Simulation summary

Formula & Case & Method & Substitutional energy [eV] \\
\hline
L21 AlCu$_2$Ti & indium on the aluminum site, site fraction 1/8 & GGA-PBEsol & 0.69 \\